Computed values

| Formula | System | Theory | Remark | Result |
|---|---|---|---|---|
| splitting of chemisorbed HN(CH₃)₂ into adsorbed N(CH₃)₂ and a hydrogen adatom on Si-terminated Mo₃Si(110) | - | rev-vdW-DF2 | not checked against measurements | reaction energy (each species adsorbed separately) 0.22 eV |
| decomposition of adsorbed Ir(CH₂CHCH)(CO)₃ to adsorbed Ir(CO)₃ and adsorbed CH₂CHCH on the Ir(111) surface | - | r2SCAN+rVV10//rev-vdW-DF2 | this method puts whole depositions too far uphill | reaction energy (each species adsorbed separately) -0.59 eV |
| (2×1)-reconstructed Si(100) carrying one H on every dimer atom | etch step (*Si)2SiF2 + H2O2(g) → (*Si)SiF2(OH) + *Si(OH) (H2O2 breaking the Si-Si back bond; once the site has reacted with 1 HF), 1.18 nm² cell | ωB97M-V//r2SCAN+rVV10 | not checked against measurements | reaction energy (from the separated reactants to the product) -5.03 eV; reaction energy (from the separated reactants to the product, at the best site found) -5.26 eV |
| H-covered Si(001)-2×1, strained by +1.5% in its plane | reaction Ge (second layer) + Si (top layer) → Ge (top layer) + Si (second layer) (direct exchange between the top two layers; the two bonded atoms swap places directly, with no adatom or vacancy to help), 2.44 nm² cell | HSE06-D3(BJ)//r2SCAN+rVV10 with a ωB97M-V cluster correction | not checked against measurements; a bare dimer is flat rather than buckled in some state; on this stretched face a flat dimer may be lower | reaction energy 0.15 eV |
| the reaction Al(N(CH3)2)F2* → AlF2* + N(CH3)2* on Al/Co-terminated CoAl(110) | - | RPBE//rev-vdW-DF2 | this method puts whole depositions too far uphill | reaction energy (each species adsorbed separately) 0.38 eV |
| reaction (Cp)* → cyclo[CCHCHCHCH]* + H* on Si-terminated MnP-type RhSi(011) (axes b < a < c) | - | optB88-vdW//rev-vdW-DF2 | not checked against measurements | reaction energy (each species adsorbed separately) 0.28 eV |
| amorphous HfO₂ film surface with an areal OH density of 6.7/nm² | reaction O-H* + PCl3 → O-PCl2* + HCl, 1.19 nm² cell | HSE06-D3(BJ)//r2SCAN+rVV10 | not checked against measurements; one patch of a glass that a learned potential made; other bonds change too | reaction energy (from the separated reactants to the separated products) -0.44 eV |
| glassy Al₂SiO₅ | reaction Si-O + NH3 → Si-NH2 + H-O of one molecule with one Si-O bond, at one 1.66 Å bond picked as typical, with the attacked Si bonded to 4 O, and the leaving O to 1 Si and 2 Al at angles of 106° and 116° to the bond | r2SCAN+rVV10 | this method missed its lab check on reaction energies; a learned potential made the glass; other bonds change too; the search is unsure in glasses with a metal; the attacked bond doesn't fully break | reaction energy (from the free gas and the empty glass, negative if favourable) 1.24 eV |
| the reaction Al(CH3)3* → Al(CH3)2* + CH3* on Al/Ni-terminated NiAl(110) | - | RPBE//rev-vdW-DF2 | this method puts whole depositions too far uphill | reaction energy (each species adsorbed separately) -0.08 eV |
| clean W(110) | reaction Hf(OiPr)4 → C12H27HfO4* + H* (by C-H scission; Hf(OiPr)4 = tetraisopropoxohafnium) at a full inhibitor layer of (dimethylamino)trimethylsilane (bound by SiMe3(NMe2) → SiC5H14N* + ½ H2; 2.0 per nm²), 1.48 nm² cell | optB88-vdW//r2SCAN+rVV10 | not checked against measurements; the inhibitors move aside, over an unknown barrier | reaction energy (from the separated reactants to the adsorbed products) -0.35 eV |
| Cu(111) at a terrace loading of 4.6 F/nm² | etch step *CuF + *F → CuF2(g) (the Cu is an adatom, and takes F from the terrace), 0.88 nm² cell | RPBE//r2SCAN+rVV10 | not checked against measurements; the open-shell product is less sure | reaction energy (to the separated products) 1.25 eV; desorption energy of the gaseous product 1.82 eV |
| reaction MoCp2* + H* → Mo(Cp)* + CpH* on Mo(321) | - | RPBE//rev-vdW-DF2 | this method puts whole depositions too far uphill | reaction energy (each species adsorbed separately) 0.46 eV |
| splitting of chemisorbed AlH₃Cl into adsorbed AlH₃ and a chlorine adatom on Al-terminated RuAl(100) | - | r2SCAN+rVV10//rev-vdW-DF2 | this method puts whole depositions too far uphill | reaction energy (each species adsorbed separately) 0.53 eV |
| scission of chemisorbed CH₃CHC into adsorbed CH₂CHC and adsorbed H on CsCl-type RuSi(110) with Ru/Si termination | - | r2SCAN+rVV10//rev-vdW-DF2 | not checked against measurements | reaction energy (each species adsorbed separately) 0.36 eV |
| the reaction CH2N* → CH2* + N* on Ru(0001) | - | RPBE//rev-vdW-DF2 | not checked against measurements | reaction energy (each species adsorbed separately) -0.30 eV |
| amorphous SiO₂ film surface with an areal OH density of 4.1/nm² | reaction C4H7O2* + H* → nPrCOOH at a full inhibitor layer of butanoic acid (bound by nPrCOOH + OH* → C4H7O2* + H2O; 3.4 per nm²), 1.45 nm² cell | HSE06-D3(BJ)//r2SCAN+rVV10 | r2SCAN+rVV10 missed its lab check on layers' densities and losses; one patch of a glass that a learned potential made; the slab has a lower form | reaction energy (to the separated products) 1.60 eV |
| AlN(0001) surface terminated by NH₂ on three quarters of the top Al and by NH₃ on the remaining quarter | reaction N-H* + Mo(MeCp)(CO)2(NO) → N-Mo(CO)2(NO)* + MeCpH (Mo(MeCp)(CO)2(NO) = dicarbonyl(methylcyclopentadienyl)(nitrosyl)molybdenum), 1.00 nm² cell | r2SCAN+rVV10 | not checked against measurements; the gaseous product is hardly bound there; the polar slab has an unscreened field | reaction energy (from the separated reactants to the adsorbed products) 2.03 eV |
| SiBr₂* → SiBr* + Br* on Si-terminated TiSi(210) (b < c < a) | - | rev-vdW-DF2 | not checked against measurements | reaction energy (each species adsorbed separately) 0.05 eV |
| amorphous TiO₂ film surface with an areal OH density of 4.1/nm² | reaction [C2H3O2]* + MoO2Cl2 → Cl* + [C2H3O2]MoO2Cl* at a full inhibitor layer of acetic acid (bound by AcOH + OH* → C2H3O2* + H2O; 4.1 per nm²), less one molecule per cell,, 1.46 nm² cell | HSE06-D3(BJ)//r2SCAN+rVV10 | not checked against measurements; one patch of a glass that a learned potential made | reaction energy (from the separated reactants to the adsorbed products) -0.58 eV |
| dissociation of adsorbed CNH into adsorbed CN and an adsorbed H atom on Si-terminated PtSi(011) (axes b < a < c) | - | r2SCAN+rVV10//rev-vdW-DF2 | not checked against measurements | reaction energy (each species adsorbed separately) -1.23 eV |
| (0001) surface of wurtzite CoO bearing 5.7 bridging OH groups per square nanometre, representing cobalt native oxide | reaction O-H* + MoOF4 → O-MoF4(OH)*, 1.40 nm² cell | r2SCAN+rVV10 | not checked against measurements; its electronic state is in doubt; other bonds change too | reaction energy (from the separated reactants to the adsorbed products, with the surface annealed) -2.36 eV |
| reaction between surface-bound Ta(CH₃)(NH)Cl₂ and one hydrogen adatom to give Ta(NH)Cl₂ and CH₄, both adsorbed, on the N-terminated (10-11) face of epsilon-phase TaN | - | optB88-vdW//rev-vdW-DF2 | this method puts whole depositions too far uphill | reaction energy (each species adsorbed separately) 0.29 eV |
| hydrogenated amorphous silicon carbide (SiC:H) with 42% H (modelled as Si40C44H60) | reaction Si-C + HF → Si-F + H-C of one molecule with one Si-C bond, at one 1.89 Å bond picked as typical, with the attacked Si bonded to 4 C, and the leaving C to 2 H and 2 Si at angles of 105°, 107° and 115° to the bond | rev-vdW-DF2 on r2SCAN+rVV10 geometries | the same calculation in r2SCAN+rVV10 missed its lab check on reaction energies; the glass is a bond-switching model | reaction energy (from the free gas and the empty glass, negative if favourable) 0.18 eV |
| reaction C6H6* → cyclo[CCHCHCHCHCH]* + H* on Si-terminated hexagonal MoSi2(10-11) | - | r2SCAN+rVV10//rev-vdW-DF2 | not checked against measurements | reaction energy (each species adsorbed separately) -0.44 eV |
| cleavage of one H atom from adsorbed SiH₃CH₃ to form SiH₂CH₃* and H* on the Sc/Si termination of ScSi(010) (axes chosen so that c < a < b) | - | rev-vdW-DF2 | not checked against measurements; the program warned about an electronic state | reaction energy (each species adsorbed separately) -0.19 eV |
| bond-breaking step that turns adsorbed CH₃NH₂ into adsorbed CH₂NH₂ plus hydrogen adatom on Al/Rh-terminated RhAl(110) | - | RPBE//rev-vdW-DF2 | not checked against measurements | reaction energy (each species adsorbed separately) 0.40 eV |
| amorphous Al₂O₃ film surface with an areal OH density of 7.2/nm² | reaction [C6H6N]* + Mo(PhEt)2 → [C6H6N]Mo(PhEt)* + PhEt (Mo(PhEt)2 = bis(ethylbenzene)molybdenum) at a full inhibitor layer of aniline (bound by aniline + OH* → C6H6N* + H2O; 4.5 per nm²), less one molecule per cell,, 1.11 nm² cell | rev-vdW-DF2//r2SCAN+rVV10 | not checked against measurements; one patch of a glass that a learned potential made; the slab has a lower form | reaction energy (from the separated reactants to the separated products) 1.29 eV |
| dissociation of adsorbed CH₃CH₂CH₃ into adsorbed CH₃CH₂CH₂ and an adsorbed H atom on Al-terminated γ-TiAl(110) | - | RPBE//rev-vdW-DF2 | not checked against measurements | reaction energy (each species adsorbed separately) 0.39 eV |
| H atom transfer from adsorbed CNH to the Si-terminated (112) surface of tetragonal WSi₂, leaving CN* | - | RPBE//rev-vdW-DF2 | not checked against measurements; the surface itself rearranges | reaction energy (each species adsorbed separately) -0.70 eV |
| native oxide of tungsten, modeled as amorphous WO₃ with 4.1 OH per nm² | reaction OH* + BuPO3H2 → O2P(OH)Bu* + H2O (BuPO3H2 = butylphosphonic acid), 1.46 nm² cell | r2SCAN+rVV10 | not checked against measurements; one patch of a glass that a learned potential made | reaction energy (from the separated reactants to the separated products) -1.16 eV |
| the reaction cyclo[CH2CH2CH2CH2CH]* → cyclo[CH2CH2CH2CHCH]* + H* on Si-terminated IrSi(011) (axes b < a < c) | - | r2SCAN+rVV10//rev-vdW-DF2 | not checked against measurements | reaction energy (each species adsorbed separately) 0.25 eV |
| the reaction AlClF2* → AlClF* + F* on Al/Ir-terminated IrAl(110) | - | optB88-vdW//rev-vdW-DF2 | this method puts whole depositions too far uphill | reaction energy (each species adsorbed separately) 0.66 eV |